First-principles data

compound & symmetry & functional & bulk modulus [GPa] \\
\hline
Ti5Co2AgC5 & Pmma & DFT-PBEsol & 216 \\